Calculated properties

crystal  symmetry  system  method  remark  result  experiment
MnP-type CrP  Pnma  -  GGA-PBE  -  electronic density of states near the Fermi level (within about 0.2 eV) 0.826 states/eV per atom  -
ScCu2InO4  P-3m1  neutral Sc interstitial, 32-atom cell, from the pure elements  RPBE  doubtful: it includes the strain energy of another functional's geometry  formation energy -0.2 eV  -
yuanjiangite (AuSn)  -  bismuth atom occupying a tin lattice site, substituted fraction x = 1/16  r²SCAN  doubtful  electronic density of states near the Fermi level (within about 0.4 eV) 0.324 states/eV per atom  -
PtNiSi$_{2}$  Pmn2$_{1}$  (100) surface plane, film thickness 7.0 Å  GGA-PBEsol  -  electronic density of states near the Fermi level (within about 0.2 eV) 0.437 states/eV per atom  -
CoNiGeSi  P4mm  (110) surface, 6.6 Å film  optB88-vdW  -  theoretical VBM–CBM gap 0.0 eV  -
alpha-Bi$_{2}$SeO$_{5}$  -  neutral vacancy on the bismuth sublattice (site 2 of 3), supercell size: 32 atoms  r²SCAN  -  total spin moment per cell 1 μB; largest local magnetic moment (spin contribution) 0.638 μB  -
GaSb  -  -  PET-OMAD-S (machine-learned potential)  -  incompressibility 48 GPa  bulk modulus 55 GPa (crystalline)
TaNbC2  P-6m2  (11-20) surface, 9.1 Å film  GGA-PBEsol  -  γ$_{surf}$ 2.8 J m-2  -